{"compound": "amorphous In-Ga-Zn-O (In:Ga:Zn = 3:1:1)", "system": "O atom (neighbours In at 2.09 Å (which has 6 O), In at 2.14 Å (6 O), In at 2.18 Å (6 O), In at 2.48 Å (5 O)), non-defective cell, melt-quench realization 4, spectrum broadened by 1 eV, photon energies calibrated using the experimental ZnO peak", "method": "LAK with a full core hole on r2SCAN geometries", "remark": "not checked against measurements; a learned potential made the glass", "absolute height of the 1st of 2 peaks in the oxygen K-edge absorption spectrum [Mb]": 0.81, "O K-edge XAS intensity at the top of peak 2 of 2 (as a cross section) [Mb]": 0.83}
{"compound": "uncovered (110) face of tungsten", "system": "C atom (in C5H5Ru; bonded to H, 2 C and Ru; one of 5 alike) of the adsorbed product of the step RuCp2 → Ru(C5H5)* + C5H5*, surface coverage 0.88 nm⁻²", "method": "PBEsol ΔSCF on r2SCAN+rVV10 geometries", "remark": "not checked against measurements; the product may have lower forms", "C 1s core-level shift relative to C bonded to H, 2 C and Ru in gas-phase RuCp2 (adsorbate-free surface's work function added) [eV]": -0.90}
{"compound": "monoclinic HfO2", "space_group": "P21/c", "system": "P on Hf's site, charge +1, P relaxed off the site, no free-carrier scattering, 1e20 defects/cm³", "method": "HSE06 (partly with r2SCAN force constants) + T-matrix and Boltzmann transport", "remark": "the same calculation in r2SCAN missed its lab check on dopants that give free carriers; the defect's scattering is probably a little low; the host's anharmonic force constants fit less well than usual", "average phonon-defect scattering rate at 1.5 THz [ns⁻¹]": 24, "average phonon-defect scattering rate at 2 THz [ns⁻¹]": 100, "average phonon-defect scattering rate at 3 THz [ns⁻¹]": 120, "average phonon-defect scattering rate at 4 THz [ns⁻¹]": 120, "average phonon-defect scattering rate at 6 THz [ns⁻¹]": 140, "average phonon-defect scattering rate at 8 THz [ns⁻¹]": 180}
{"compound": "amorphous La2O3 on amorphous HfO2", "system": "O atom (bonded to 1 Hf at 1.92 Å and 2 La at 2.28 to 2.33 Å; 0.9 Å into the amorphous HfO2 from the interface) in a stack", "method": "hybrid DFT (HSE06)", "remark": "one small model of the interface", "q_IAO(O) in the ground state [e]": -0.66}